DFT results

O_i in a supercell of m-HfO2(010) between TiN(001) electrode slabs with an added 3.7 O per nm², interface 2, 2.0 Å from the electrode's surface plane, 9.4×10¹³ /cm² by LAK (remark: one site in one model; not checked against measurements) => E_f(EF,electrode) relative to molecular O2 -2.28 eV